Simulation summary

orthorhombic Ni3Fe4 (Immm, orthorhombic), -3.6% biaxial strain in the (001) plane, other dimensions held by PBEsol => nearest-neighbor distance averaged over all atoms 2.388 angstrom, shortest Ni–neighbor distance in the first coordination shell 2.388 angstrom, d_max from Ni to its first coordination shell 2.549 angstrom
Sn2SeTe (R-3m), on the lattice of Ge2SeTe by PBE => nearest-neighbor distance averaged over all atoms 2.886 angstrom, Sn-site bond length averaged over the 6 nearest neighbours 2.921 angstrom